First-principles data

InAlSe2 (Cc) by PET-OMAD-S (machine-learned potential) → formation energy -0.6 eV per atom
BaCu2HfSe4 (I222) by GGA-PBEsol → formation energy -1.0 eV per atom
Ca2Ag4SnGe3 (Amm2) by GGA-PBEsol → formation energy -0.3 eV per atom
MnCo4Ge6 (I-42m, No. 121) by LDA (remark: doubtful: it includes the strain energy of another functional's geometry) → formation energy -0.2 eV per atom